DFT results

Crystal, Space group, System, Functional, Result
YZnSn, Imma, -, r²SCAN, "near-Fermi-level density of states (DOS, window half-width ≈ 0.2 eV) 0.511 states/eV per atom"
TiVO₄, Pc, +3% (010) biaxial strain, PW91, "near-Fermi-level density of states (DOS, window half-width ≈ 0.4 eV) 0.320 states/eV per atom; maximum spin magnetic moment on a single atom 0.953 μ_B"